Calculated properties

We ran r²SCAN on Fe₅AlSi₄ (iron aluminum silicide) in P4/mmm and found that its λ⟨ω²⟩ is 113 meV² and its ω_log (r2SCAN, with any SOC correction) is 30.8 meV.